{"compound": "Sr2AgGe2", "space_group": "C2/m", "system": "neutral C in an interstitial position (C(i)), supercell of 30 atoms", "method": "WC", "density of states within about 0.4 eV of the Fermi energy [states/eV per atom]": 0.342}
{"compound": "La2Zn3GaGe4", "space_group": "P-4m2", "system": "neutral vacancy on the La sublattice (V(La)), supercell of 30 atoms", "method": "DFT (PBEsol)", "density of states within about 0.4 eV of the Fermi energy [states/eV per atom]": 0.307}
{"compound": "Cu2Sb2Se5", "system": "neutral Se-on-Cu antisite defect (Se(Cu)) in a sheet, supercell of 36 atoms", "method": "r2SCAN+SOC", "density of states within about 0.4 eV of the Fermi energy [states/eV per atom]": 0.487}
{"compound": "dihafnium silicide (Hf2Si)", "space_group": "I4/mcm", "method": "hybrid DFT (HSE06)", "density of states within about 0.4 eV of the Fermi energy [states/eV per atom]": 0.299}
{"compound": "Heusler Rh2NiSn", "system": "Pd incorporated on the Rh sublattice (Pd(Rh)), 1 out of 16", "method": "DFT (PBEsol)", "density of states within about 0.4 eV of the Fermi energy [states/eV per atom]": 1.234, "total spin magnetic moment of the cell [μB]": 6.822, "maximum local spin moment [μB]": 0.559}
{"compound": "FeNi4Zn3", "space_group": "P4/mmm", "system": "Pt incorporated on the Ni sublattice (Pt(Ni)) (next to 4 Ni and 8 Zn), 25% Pt doping", "method": "DFT-LDA", "density of states within about 0.4 eV of the Fermi energy [states/eV per atom]": 0.580, "spin polarization near EF [%]": -30.03, "total spin magnetic moment of the cell [μB]": 3.136, "maximum local spin moment [μB]": 2.427}
{"compound": "tetragonal VIr", "system": "Ga incorporated on the Ir sublattice (Ga(Ir)), 25% Ga doping", "method": "DFT (r2SCAN)", "density of states within about 0.4 eV of the Fermi energy [states/eV per atom]": 0.870}
{"compound": "MnFe6Ga6", "space_group": "Immm", "system": "neutral vacancy on the Ga sublattice (V(Ga)) (10-fold site), supercell of 26 atoms", "method": "r2SCAN+rVV10", "density of states within about 0.4 eV of the Fermi energy [states/eV per atom]": 0.460, "spin polarization near EF [%]": -25.49, "total spin magnetic moment of the cell [μB]": 32.62, "maximum local spin moment [μB]": 3.973}
{"compound": "Hf4AuGaN2", "space_group": "P-6m2", "method": "r2SCAN+rVV10", "density of states within about 0.4 eV of the Fermi energy [states/eV per atom]": 0.336}
{"compound": "SrIrSi", "space_group": "P4/nmm", "system": "neutral H in an interstitial position (H(i)), supercell of 24 atoms", "method": "MS2", "density of states within about 0.4 eV of the Fermi energy [states/eV per atom]": 0.430}
{"compound": "La2PdAs2", "space_group": "P63/mmc", "system": "neutral La-on-Pd antisite defect (La(Pd)), supercell of 30 atoms", "method": "r2SCAN+SOC", "density of states within about 0.4 eV of the Fermi energy [states/eV per atom]": 0.326}
{"compound": "Zr4IrPtNi2Ge8", "space_group": "Cm", "method": "DFT-LDA", "density of states within about 0.4 eV of the Fermi energy [states/eV per atom]": 0.412}
{"compound": "Au3Ag7Al", "space_group": "P3", "method": "r2SCAN+D3(BJ)-ATM", "density of states within about 0.4 eV of the Fermi energy [states/eV per atom]": 0.267}
{"compound": "Sc3RuGa3Ge2", "space_group": "P31m", "system": "neutral Ga-on-Ge antisite defect (Ga(Ge)), supercell of 54 atoms", "method": "DFT (PBEsol)", "density of states within about 0.4 eV of the Fermi energy [states/eV per atom]": 0.350}
{"compound": "Pt7Cu", "space_group": "Fm-3m", "system": "Fe incorporated on the Pt sublattice (Fe(Pt)) (next to 12 Pt), 1 out of 28", "method": "HSE12", "density of states within about 0.4 eV of the Fermi energy [states/eV per atom]": 0.472, "spin polarization near EF [%]": -16.58, "maximum local spin moment [μB]": 3.850}
{"compound": "La8As4PSe3", "space_group": "R-3m", "method": "SCAN+rVV10", "density of states within about 0.4 eV of the Fermi energy [states/eV per atom]": 0.330}
{"compound": "Mo3VS3Te5", "space_group": "P1", "method": "HSEsol", "density of states within about 0.4 eV of the Fermi energy [states/eV per atom]": 0.229}
{"compound": "Mg2Ni3Si Laves phase", "system": "neutral vacancy on the Mg sublattice (V(Mg)), supercell of 24 atoms", "method": "rev-vdW-DF2", "density of states within about 0.4 eV of the Fermi energy [states/eV per atom]": 0.521}
{"compound": "Ca2RhPdN", "space_group": "P4/mmm", "method": "r2SCAN+SOC", "density of states within about 0.4 eV of the Fermi energy [states/eV per atom]": 0.414}
{"compound": "PdAl", "space_group": "P213", "system": "Si incorporated on the Al sublattice (Si(Al)), 1 out of 16", "method": "DFT (PBEsol)", "density of states within about 0.4 eV of the Fermi energy [states/eV per atom]": 0.210}
{"compound": "HfTiSi", "space_group": "P31m", "method": "MVS", "density of states within about 0.4 eV of the Fermi energy [states/eV per atom]": 0.507}
{"compound": "Ti2Pd3In", "space_group": "P-3m1", "system": "Zr incorporated on the Ti sublattice (Zr(Ti)) (next to 3 In, 8 Pd and 3 Ti), 1 out of 12", "method": "GAM", "density of states within about 0.4 eV of the Fermi energy [states/eV per atom]": 1.163}
{"compound": "Ta3NbCr8", "space_group": "P-4m2", "method": "BEEF-vdW", "density of states within about 0.4 eV of the Fermi energy [states/eV per atom]": 1.090}
{"compound": "Pt2ZnSi2", "space_group": "C2/m", "system": "Ge incorporated on the Si sublattice (Ge(Si)), 12.5% Ge doping", "method": "hybrid DFT (HSE06)", "density of states within about 0.4 eV of the Fermi energy [states/eV per atom]": 0.225}
{"compound": "Zr4Mo4CN7", "space_group": "Pm", "system": "neutral vacancy on the N sublattice (V(N)) (site 1 of 7), supercell of 32 atoms", "method": "HSE12s", "density of states within about 0.4 eV of the Fermi energy [states/eV per atom]": 0.303}
{"compound": "BaSrCaRuO6", "space_group": "F-43m", "method": "HSEsol", "remark": "not the ground state", "density of states within about 0.4 eV of the Fermi energy [states/eV per atom]": 0.282, "spin polarization near EF [%]": 99.85, "maximum local spin moment [μB]": 1.247}
{"compound": "hafnium indium carbide MAX phase", "system": "Ta incorporated on the Hf sublattice (Ta(Hf)), 6.25% Ta doping", "method": "DFT-LDA", "density of states within about 0.4 eV of the Fermi energy [states/eV per atom]": 0.277}
{"compound": "Ga2Al3", "space_group": "R-3m", "system": "Zn incorporated on the Al sublattice (Zn(Al)) (next to 6 Al and 6 Ga), 1 out of 21", "method": "r2SCAN+SOC", "remark": "doubtful", "density of states within about 0.4 eV of the Fermi energy [states/eV per atom]": 0.330}
{"compound": "TaSn3S2Se6", "space_group": "P3m1", "method": "rev-vdW-DF2", "density of states within about 0.4 eV of the Fermi energy [states/eV per atom]": 0.221}
{"compound": "CrIrPt2", "space_group": "P4/mmm", "method": "DFT (r2SCAN)", "density of states within about 0.4 eV of the Fermi energy [states/eV per atom]": 0.990, "spin polarization near EF [%]": 48.09, "maximum local spin moment [μB]": 2.956}
{"compound": "HfTiMoCu", "space_group": "P4mm", "system": "neutral Hf vacancy, 32-atom cell", "method": "optPBE-vdW", "density of states within about 0.4 eV of the Fermi energy [states/eV per atom]": 0.931}
{"compound": "MgRu2Sn2", "space_group": "P4/mbm", "system": "neutral Sn interstitial (Sn(i)), supercell of 30 atoms", "method": "DFT (PBEsol)", "density of states within about 0.4 eV of the Fermi energy [states/eV per atom]": 0.469}